First-principles data

Within DFT-PBE, GeSiC2 (space group P-4m2) is found to have a softest optical mode frequency at q = 0 (negative if unstable) of 285.7 cm⁻¹.